amorphous indium gallium zinc oxide with an atomic ratio of In:Ga:Zn = 2:1:2, O atom (bonded to 1 In, 1 Ga and 1 Zn at 1.86 to 2.07 Å), defect-free quenched configuration #6 | LAK on r2SCAN geometries (remark: such values missed their lab check; a learned potential made the glass) | quadrupole coupling C_Q of ¹⁷O 5.34 MHz
amorphous oxide of Ga and Zn in the atomic ratio 1:5, O atom (bonded to 1 Ga and 2 Zn; 3.39 Å from the defect) at an O vacancy holding one H (charge -1; as H on metal; the missing O was bonded to 2 Ga and 1 Zn; nearest metals Ga at 1.4 Å, Ga at 1.6 Å, Zn at 1.7 Å, Zn at 3.2 Å and Zn at 3.3 Å) | LAK on r2SCAN geometries (remark: such values missed their lab check; a learned potential made the glass; it may ionize in a larger cell; metals trap two of the electrons, and in HSE06 such forms are almost never as stable as charge +1) | quadrupole coupling C_Q of ¹⁷O 3.31 MHz
amorphous oxide of Ga and Zn in the atomic ratio 5:1, O atom (bonded to 3 Ga at 1.84 to 1.88 Å), defect-free quenched configuration #7 | LAK on r2SCAN geometries (remark: such values missed their lab check; a learned potential made the glass) | quadrupole coupling C_Q of ¹⁷O 5.02 MHz
a-Ga2O3, O atom (bonded to 3 Ga at 1.82 to 1.92 Å), defect-free quenched configuration #7 | LAK on r2SCAN geometries (remark: such values missed their lab check; a learned potential made the glass) | quadrupole coupling C_Q of ¹⁷O 5.02 MHz
amorphous oxide of In and Ga in the atomic ratio 1:1, O atom (bonded to 2 In and 1 Ga; 2.57 Å from the defect) at two interstitial H from a split H2 (charge 0; as one H on metal and a hydroxyl; the metals nearest to either H are In at 1.8 Å, Ga at 2.3 Å, In at 2.7 Å, In at 2.7 Å and In at 2.8 Å) | LAK on r2SCAN geometries (remark: such values missed their lab check; a learned potential made the glass) | quadrupole coupling C_Q of ¹⁷O 4.99 MHz
amorphous oxide of In and Zn in the atomic ratio 2:1, O atom (bonded to 2 In and 1 Zn; to 3 In and 1 Zn without the defect; 2.39 Å from the defect) at an O vacancy holding one H (charge +1; as H on metal; the missing O was bonded to 3 In and 1 Zn; nearest metals In at 2.3 Å, In at 2.4 Å, In at 2.4 Å, Zn at 2.7 Å and In at 2.9 Å) | r²SCAN (remark: such values missed their lab check; a learned potential made the glass; the structure isn't a minimum in HSE06; includes a lasting rearrangement of the glass) | quadrupole coupling C_Q of ¹⁷O 4.77 MHz | field-gradient asymmetry η 0.42
amorphous oxide of Ga and Zn in the atomic ratio 2:1, O atom (bonded to 3 Ga; 3.36 Å from the defect) at interstitial H (charge -1; as H on metal; nearest metals Ga at 1.6 Å, Ga at 2.5 Å, Ga at 2.9 Å, Ga at 3.0 Å and Ga at 3.2 Å) | HSE06 on r2SCAN geometries (remark: such values missed their lab check; a learned potential made the glass; usually not the lowest form at this charge) | quadrupole coupling C_Q of ¹⁷O 6.26 MHz
amorphous oxide of In and Ga in the atomic ratio 1:5, O atom (bonded to 1 In and 3 Ga; 3.08 Å from the defect) at interstitial H (charge +1; as a hydroxyl; nearest metals Ga at 2.5 Å, In at 2.6 Å, Ga at 2.6 Å, Ga at 2.7 Å and In at 2.8 Å) | r²SCAN (remark: such values missed their lab check; a learned potential made the glass) | quadrupole coupling C_Q of ¹⁷O 3.04 MHz | field-gradient asymmetry η 0.35
amorphous oxide of In and Zn in the atomic ratio 1:2, O atom (bonded to 4 Zn; to 5 Zn without the defect; 3.21 Å from the defect) at interstitial H (charge -1; as a hydroxyl; nearest metals Zn at 2.2 Å, Zn at 2.2 Å, Zn at 2.6 Å, In at 2.7 Å and In at 2.9 Å) | HSE06 on r2SCAN geometries (remark: such values missed their lab check; a learned potential made the glass; it may ionize in a larger cell; metals trap two of the electrons, and in HSE06 such forms are almost never as stable as charge +1) | quadrupole coupling C_Q of ¹⁷O 2.61 MHz
amorphous In-Ga-Zn oxide (In:Ga:Zn = 1:2:1), O atom (neighbours Ga at 1.88 Å (which has 4 O), Ga at 1.99 Å (4 O), Zn at 2.11 Å (4 O), Ga at 2.12 Å (4 O); 3.59 Å from the defect) at interstitial H (charge -1; as H on metal; nearest metals Ga at 1.6 Å, In at 2.1 Å, Zn at 2.9 Å, Zn at 3.4 Å and Zn at 3.4 Å) | HSE06 on r2SCAN geometries (remark: such values missed their lab check; a learned potential made the glass; usually not the lowest form at this charge; includes a lasting rearrangement of the glass) | quadrupole coupling C_Q of ¹⁷O 2.68 MHz | field-gradient asymmetry η 0.59
amorphous oxide of In and Ga in the atomic ratio 2:1, O atom (bonded to 3 In and 1 Ga; to 2 In and 1 Ga without the defect; 3.01 Å from the defect) at an O vacancy holding two H (charge 0; as two H on metals; the missing O was bonded to 2 In and 2 Ga; nearest metals Ga at 2.0 Å, Ga at 2.0 Å, In at 2.6 Å, In at 2.6 Å and Ga at 3.5 Å) | r²SCAN (remark: such values missed their lab check; a learned potential made the glass) | quadrupole coupling C_Q of ¹⁷O 3.87 MHz | field-gradient asymmetry η 0.17
amorphous oxide of Ga and Zn in the atomic ratio 1:1, O atom (bonded to 2 Ga and 1 Zn at 1.83 to 1.93 Å), defect-free quenched configuration #6 | LAK on r2SCAN geometries (remark: such values missed their lab check; a learned potential made the glass) | quadrupole coupling C_Q of ¹⁷O 3.87 MHz
amorphous InGaZnO4 (cooled at 3 K/ps), O atom (bonded to 1 In and 2 Ga; 3.63 Å from the defect) at an O vacancy holding one H (charge -1; as H on metal; the missing O was bonded to 1 In, 1 Ga and 1 Zn; nearest metals Ga at 1.6 Å, In at 1.9 Å, Zn at 1.9 Å, Ga at 3.2 Å and In at 3.5 Å) | LAK on r2SCAN geometries (remark: such values missed their lab check; a learned potential made the glass; metals trap two of the electrons, and in HSE06 such forms are almost never as stable as charge +1; includes a lasting rearrangement of the glass) | quadrupole coupling C_Q of ¹⁷O 5.47 MHz
amorphous indium gallium zinc oxide with an atomic ratio of In:Ga:Zn = 3:2:1, O atom (bonded to 1 In and 1 Ga; to 1 In and 2 Ga without the defect; 1.40 Å from the defect) at an O vacancy with two H 2.1 and 4.1 Å away (charge +2; as one H on metal and a hydroxyl; the missing O was bonded to 1 In and 2 Ga; the metals nearest to the vacant site are Ga at 2.4 Å, In at 2.5 Å, Ga at 2.6 Å, In at 3.2 Å and In at 3.3 Å) | HSE06 on r2SCAN geometries (remark: such values missed their lab check; a learned potential made the glass) | quadrupole coupling C_Q of ¹⁷O -5.18 MHz
amorphous indium gallium zinc oxide with an atomic ratio of In:Ga:Zn = 2:3:1, O atom (bonded to 3 In at 2.09 to 2.26 Å), defect-free quenched configuration #5 | LAK on r2SCAN geometries (remark: such values missed their lab check; a learned potential made the glass) | quadrupole coupling C_Q of ¹⁷O -2.57 MHz
amorphous oxide of In and Ga in the atomic ratio 3:1, O atom (bonded to 3 In and 1 Ga; 2.92 Å from the defect) at an O vacancy (charge 0; the missing O was bonded to 3 In and 1 Ga; nearest metals Ga at 1.6 Å, In at 2.0 Å, In at 2.3 Å, In at 2.7 Å and Ga at 3.4 Å) | LAK on r2SCAN geometries (remark: such values missed their lab check; a learned potential made the glass; it may ionize in a larger cell) | quadrupole coupling C_Q of ¹⁷O 1.64 MHz